DFT results

[r²SCAN] barium yttrium osmium oxide (Ba2YOsO6) (No. 225), 300 K: phonon frequency below which 50% of the heat is carried = 81 cm^-1, phonon frequency below which 90% of the heat is carried = 215 cm^-1